First-principles data

- monoclinic Al₃₁BSb₁₆P₁₆ (C2, monoclinic), (111̄) surface: r2SCAN surface energy σ 0.78 J/m^2
- rhombohedral Pd₃Se₂ (R32, rhombohedral), (011̄2) surface: r2SCAN+rVV10 surface energy σ 0.95 J/m^2